Simulation summary

compound, system, theory, remark, energy of the activated complex relative to the free gas and the bare glass [eV], activation energy relative to the molecule's lowest-energy state next to the bond [eV]
amorphous Si2N2O, "reaction Si-O + HBr → Si-Br + H-O of one molecule with one Si-O bond, at one 1.6 Å bond picked as typical, with the attacked Si bonded to 3 O and 1 N, and the leaving O to 2 Si at an angle of 145° to the bond", PBE0-D3(BJ) on r²SCAN+rVV10 geometries, "barely checked against measurements; a learned potential made the glass; other bonds change too; probably about 0.2 eV too low, to judge by coupled cluster on molecules; the attacked bond doesn't fully break", 3.50, 0.97